DFT results

Crystal, Case, Theory, Remark, Bare-substrate work function [eV]
bare Cu(111), "ordered monolayer of the thiol C7H8S (R-SH → RS* + ½ H2, R = benzyl), 3.64 molecules per nm², 1 per cell", BEEF-vdW on rev-vdW-DF2 geometries, not checked against measurements, 4.98
bare Mo(110) surface, "ordered monolayer of the thiol C6H6S (R-SH → RS* + ½ H2, R = phenyl), 4.77 molecules per nm², 2 per cell", optB88-vdW on rev-vdW-DF2 geometries, not checked against measurements; noisy by about 0.05 eV, 4.85
bare Ta(110), "ordered monolayer of the phosphonic acid C6H7O3P (R-PO(OH)2 → RPO3H* + ½ H2, R = phenyl), 5.21 molecules per nm², 2 per cell", rev-vdW-DF2, not checked against measurements, 5.02
bare Ag(111) surface, "ordered monolayer of the carboxylic acid C13H26O2 (R-COOH → RCOO* + ½ H2, R = dodecyl), 4.63 molecules per nm², 1 per cell", optB88-vdW on rev-vdW-DF2 geometries, not checked against measurements; noisy by about 0.05 eV, 4.80